Computed values

Calculations on a lanthanum dopant on a hafnium site in baddeleyite-type hafnia (charge +2, spin 3/2, about C1 symmetry, nucleus: Hf with 7 O at 2.00 to 2.31 Å, 6.61 Å from the atom with the most spin) with PBEsol on HSE06 geometries (remark: a lower, rearranged state exists; the isotropic part lacks core polarization) yield an isotropic ¹⁷⁷Hf hyperfine coupling a of -5.22 MHz and an axial ¹⁷⁷Hf hyperfine coupling b (A∥ = a + 2b) of 0.46 MHz.